First-principles data

freestanding ZrO2 membrane with (010) faces and 6 cation layers, derived from the polar oIII polymorph (Pca2_1), polar axis c, 2×1 cell, bare, doped with 2 N for O and 1 O vacancy per 54 Å² cell, dopants in the outermost cation layer
functional: r2SCAN+rVV10
remark: this method missed its lab check; includes a rearrangement of a face with the dopants in the middle
energy change on dopant segregation from the middle of the slab (negative if energetically preferred): -0.097 eV per N